compound & space group & case & method & result & measured \\
\hline
CdS & C2 & - & rVV10 & lattice parameter a 6.975 Å; unit-cell edge length b 4.029 Å; c-axis lattice parameter 9.628 Å; density 5.320 g/cm^3; mean nearest-neighbour distance 2.555 Å; average distance between Cd and its 2 nearest neighbours 2.555 Å & CdS (wurtzite, zincblende): density 4.82 g/cm³ (300 K) \\
ZrRuCo2C & P4/mmm & - & r²SCAN & lattice parameter a 3.843 Å; c-axis lattice parameter 4.041 Å; density 8.967 g/cm^3; mean nearest-neighbour distance 2.100 Å; average distance between Zr and its 12 nearest neighbours 2.764 Å & - \\
monoclinic GaInS$_{2}$Se & Cm, No. 8 & - & HSE06 & lattice parameter a 3.834 Å; unit-cell edge length b 5.599 Å; c-axis lattice parameter 6.859 Å; density 4.250 g/cm^3; mean nearest-neighbour distance 2.366 Å; average distance between In and its 4 nearest neighbours 2.506 Å & - \\
Cu2PS4 & I-42m & - & r²SCAN & lattice parameter a 5.475 Å; c-axis lattice parameter 9.054 Å; density 3.503 g/cm^3; mean nearest-neighbour distance 2.120 Å; shortest S–X distance (X in the first shell) 2.059 Å; largest S–ligand distance in the first coordination shell 2.274 Å & - \\
marshite (copper monoiodide) & - & at 2 GPa & PBEsol & lattice parameter a 5.855 Å; density 6.303 g/cm^3; mean nearest-neighbour distance 2.535 Å; shortest I–X distance (X in the first shell) 2.535 Å; largest I–ligand distance in the first coordination shell 2.535 Å & CuI (cF8, F-43m) at ambient pressure: a = 6.04 Å; CuI (marshite, cubic, F-43m) at ambient pressure: density 5.68 g/cm³ (specific gravity) \\
Rb2ZrClI3Br2 & Cm & - & r²SCAN & lattice parameter a 10.61 Å; unit-cell edge length b 11.70 Å; c-axis lattice parameter 7.695 Å; density 3.949 g/cm^3; mean nearest-neighbour distance 2.862 Å; β (conventional cell) 132.5 degrees & - \\
rhombohedral GeSi$_{3}$ & R3m, No. 160 & - & r²SCAN & lattice parameter a 3.885 Å; c-axis lattice parameter 19.03 Å; density 3.143 g/cm^3; mean nearest-neighbour distance 2.366 Å & - \\
tetragonal GaZn$_{2}$PN$_{4}$ & I$\bar{4}$, No. 82 & biaxial ε$_{∥}$ = +2%, (001) plane & HSE06 & lattice parameter a 4.568 Å; c-axis lattice parameter 8.280 Å; density 5.525 g/cm^3; mean nearest-neighbour distance 1.795 Å; shortest Ga–X distance (X in the first shell) 1.937 Å; largest Ga–ligand distance in the first coordination shell 1.937 Å & - \\